At the DFT (PBEsol) level, TiFe4Zn (space group F-43m) (-0.8% biaxial strain in the (110) plane) (remark: doubtful) shows a calculated VBM–CBM gap of 0.0 eV.
At the r2SCAN+SOC level, Ir2Pb (space group Pnma, #62) shows a calculated VBM–CBM gap of 0.0 eV.
According to BEEF-vdW, InGa2Se4 (space group P-42m, #111) (+2.4% biaxial (100) strain at constant perpendicular cell length) has a calculated VBM–CBM gap of 0.0 eV.
At the PBEsol+DMFT level, Ir8Co (space group I4/mmm, #139) shows a calculated VBM–CBM gap of 0.0 eV.
At the r2SCAN meta-GGA level, PbMgLa2O5 (space group Immm, #71) (constrained to the BaMgLa2O5 lattice) shows a calculated VBM–CBM gap of 2.0 eV.
According to r2SCAN meta-GGA, LaInS2 (space group R-3m, #166) has a calculated VBM–CBM gap of 1.8 eV.
According to HSE06 hybrid DFT, cadmium aluminate (space group Imma, #74) (constrained to the CdFe2O4 lattice) has a calculated VBM–CBM gap of 3.2 eV.
According to optB88-vdW, C14H14F2N2OZn (space group P-1, #2) has a calculated VBM–CBM gap of 1.9 eV.
At the HSE06 hybrid DFT level, Pb2MnO3 (space group P-3m1, #164) (remark: doubtful: the result may owe much to the strain of another method's geometry) shows a calculated VBM–CBM gap of 0.0 eV.
At the PBEsol+DMFT level, Ir2PtMn (space group Pmmm, #47) shows a calculated VBM–CBM gap of 0.0 eV.
According to r2SCAN meta-GGA, Ti2FeIr2CoAl2 (space group P-4m2, #115) has a calculated VBM–CBM gap of 0.0 eV.
According to PBEsol+SOC, Ta2Fe3Co (space group R-3m, #166) (parallel spins) has a calculated VBM–CBM gap of 0.0 eV.